Task: estimate the MACE-MPA-0 (machine-learned potential) result for LiAgF2 (R-3m) (-3% uniaxial strain along [1-100]).
Answer: energy relative to the unstrained cell 2.954 meV/atom and uniaxial stress, positive in tension -2.539 GPa

Task: estimate the MACE-MPA-0 (machine-learned potential) result for Zr5CN4 (#12) (+3% isotropic strain within the (100) plane).
Answer: volume 12.9 Å³ per atom